Formula	System	Functional	Bond angle Si-O-Si [degrees]
4H-SiC	O–O complex (O(C)–O(i)), 4H polytype, charge 0, C1 but nearly Cs symmetry, atom: the other of the defect's two O, with 2 Si as neighbours	r²SCAN	164
Si	S–O complex (S(Si)–O(i)), charge +2, Cs symmetry, atom: the defect's O, with 2 Si as neighbours	r²SCAN	152
beta-Si3N4	B–O complex (B(Si)–O(N)), charge 0, Cs symmetry, atom: the defect's O, with 2 Si as neighbours	r²SCAN	130